First-principles data

ZnWN2 (R3m) by r2SCAN meta-GGA → net spin moment 0.0 Bohr magnetons per atom
AgPSe (Cmc2_1, #36) by r2SCAN meta-GGA → net spin moment 0.0 Bohr magnetons per atom
CsBrCl2 (P6_3/mmc, #194) by HSE06+D3 → net spin moment 0.0 Bohr magnetons per atom
CaC (Immm, #71) by r2SCAN meta-GGA → net spin moment 0.0 Bohr magnetons per atom
CsSbTe4 (P-1, #2) by r2SCAN+rVV10 → net spin moment 0.0 Bohr magnetons per atom
CsRbHfO3 (P2_1/m, #11) by r2SCAN meta-GGA → net spin moment 0.0 Bohr magnetons per atom
RbBaP (P4/nmm, #129) by r2SCAN+rVV10 → net spin moment 0.0 Bohr magnetons per atom
K2Cr3Hf4Si3O24 (C2, #5) by PBE0 → net spin moment 0.0 Bohr magnetons per atom
MnPt3O6 (Cmmm, #65) by r2SCAN+U → net spin moment 0.0 Bohr magnetons per atom
Na4Pd2O (I4/mmm) by r2SCAN meta-GGA → net spin moment 0.0 Bohr magnetons per atom
Ba2Pd (I4_1/amd, #141) by r2SCAN meta-GGA → net spin moment 0.0 Bohr magnetons per atom
K2PtH4 (P4/mmm, #123) by PBE0 → net spin moment 0.0 Bohr magnetons per atom
Cs2FeO4 (Pnma, #62) by r2SCAN+U (remark: the magnetic order is undecided) → net spin moment 0.3 Bohr magnetons per atom
BeAl4 (I4/m, #87) by r2SCAN meta-GGA → net spin moment 0.0 Bohr magnetons per atom
RbBaBi (P-62m, #189) by r2SCAN meta-GGA → net spin moment 0.0 Bohr magnetons per atom
IrAgPb2 (Fm-3m, #225) by r2SCAN meta-GGA → net spin moment 0.0 Bohr magnetons per atom
YbMo6S8 (R-3) by r2SCAN meta-GGA (remark: the magnetic order is undecided) → net spin moment 0.0 Bohr magnetons per atom
La3Rh6Ir3SiB5 (P-62m, #189) by r2SCAN meta-GGA → net spin moment 0.0 Bohr magnetons per atom
HgInPb3Bi (P-6, #174) by DFT-LDA → net spin moment 0.0 Bohr magnetons per atom
LaGa2 (P6/mmm) by r2SCAN meta-GGA → net spin moment 0.0 Bohr magnetons per atom
Hf6Tl2O (Fm-3m, #225) by r2SCAN meta-GGA → net spin moment 0.0 Bohr magnetons per atom
ordered Sb2Te0.5S2.5 (Pmn2_1, #31) by r2SCAN+D4 → net spin moment 0.0 Bohr magnetons per atom
ZnGa2ZrN4 (P3m1, #156) by r2SCAN meta-GGA → net spin moment 0.0 Bohr magnetons per atom
V2SiO5 (Fddd) by r2SCAN meta-GGA → net spin moment 0.0 Bohr magnetons per atom